{"compound": "CrMnAl2", "space_group": "P4mm", "system": "(110) surface, 4.1 Å film", "method": "PBEsol+SOC", "density of states within about 0.2 eV of the Fermi level [states/eV per atom]": 1.085, "largest spin moment on one atom [μB]": 0.263, "largest orbital moment on one atom, in size [μB]": 0.004}
{"compound": "Ir (iridium)", "space_group": "P6_3/mmc", "system": "(0001) facet, 4.4 Å thick layer", "method": "r2SCAN", "work function [eV]": 5.48, "experimental value": "Ir (Fm-3m): work function 5.3 eV (clean surface in vacuum)"}
{"compound": "BeZnSi2P4", "space_group": "Ama2", "method": "HSE06", "remark": "doubtful: it includes the strain energy of another functional's geometry", "formation energy [eV/atom]": -0.32}
{"compound": "IrCo2Al", "system": "(110) thin film, around 7 angstroms thick, outermost aluminum swapped out for silver", "method": "SOGGA", "magnetic moment [μB/atom]": 0.35}
{"compound": "Au2Cu2SnBi", "space_group": "I4mm", "system": "(100) surface, 8.4 Å film", "method": "r2SCAN", "work function [eV]": 4.42}
{"compound": "Sc6GeSe2S3", "space_group": "C2/m", "system": "point defect Zr_Sc (site 2 of 2), 1/18 substitution", "method": "PBEsol", "density of states within about 0.4 eV of the Fermi level [states/eV per atom]": 0.434}
{"compound": "Sc2In3N5", "space_group": "R3m", "method": "optPBE-vdW", "electron effective mass [m_e]": 0.17}
{"compound": "zircon-type ScVO4", "space_group": "I41/amd", "system": "Re substituting for Sc, 1 in 6", "method": "r2SCAN", "remark": "doubtful", "substitution energy [eV]": 8.70}
{"compound": "Sn2SeSO10", "space_group": "C2", "method": "r2SCAN", "calculated band gap [eV]": 2.95}
{"compound": "BaMg9Al3", "space_group": "P-1", "system": "point defect Mg_i×, cell size N_atoms = 26", "method": "r2SCAN-L", "density of states within about 0.4 eV of the Fermi level [states/eV per atom]": 0.385}
{"compound": "Pt2NiAgAl6(11-20) surface", "space_group": "P3m1", "system": "8.4 Å thick layer", "method": "r2SCAN", "calculated band gap [eV]": 0.00}
{"compound": "MoCuAl4", "space_group": "I4/mmm", "system": "point defect In_Al, 1/16 substitution", "method": "r2SCAN", "density of states within about 0.4 eV of the Fermi level [states/eV per atom]": 0.166}
{"compound": "Sc2N(11-20) surface", "space_group": "P6_3mc", "system": "9.6 Å thick layer", "method": "PBEsol", "work function [eV]": 3.05}
{"compound": "MgAl2O4 spinel", "space_group": "Fd-3m", "system": "Ti substituting for Al, 1 in 16", "method": "PBEsol", "net spin moment of the cell [μB]": 1, "largest spin moment on one atom [μB]": 0.744}
{"compound": "Ti8N3O", "space_group": "C2/m", "system": "point defect Ti_i×, 36-atom cell, μ_i = μ_i(pure element)", "method": "PBEsol", "formation energy [eV]": 4.85}
{"compound": "Fr3OI", "space_group": "P63/mmc", "method": "HSE06", "remark": "doubtful: it includes the strain energy of another functional's geometry", "formation energy [eV/atom]": -1.24}
{"compound": "V2Sn3Se10", "space_group": "C2/m", "system": "ultrathin sheet, 1 monolayer", "method": "r2SCAN+D3(BJ)", "work function [eV]": 5.77}
{"compound": "LaLuCu2O2Se2", "space_group": "P4mm", "system": "point defect Cu_Lu×, 32-atom cell, μ_i = μ_i(pure element)", "method": "SevenNet-0 (machine-learned potential)", "formation energy [eV]": 7.14}
{"compound": "BaIrCu(100) surface", "space_group": "C2/m", "system": "5.3 Å thick layer", "method": "rVV10", "work function [eV]": 2.66}
{"compound": "Nb6Mn5Ru", "space_group": "Immm", "method": "HSE06", "calculated band gap [eV]": 0.00}
{"compound": "Ga3NPAs(010) surface", "space_group": "Imm2", "system": "5.5 Å thick layer", "method": "HSEsol", "calculated band gap [eV]": 0.58}
{"compound": "Hf2IrNi3Si4", "space_group": "P-4m2", "system": "Co substituting for Ni (8-fold site), 1 in 12", "method": "HSE06", "substitution energy [eV]": 0.20}
{"compound": "MgCdSSe(11-20) surface", "space_group": "P3m1", "system": "8.3 Å thick layer", "method": "HSE12", "electron affinity [eV]": 3.45}
{"compound": "SrCaMg4Ag8", "space_group": "P4/mmm", "method": "MS-B86bl", "calculated band gap [eV]": 0.00}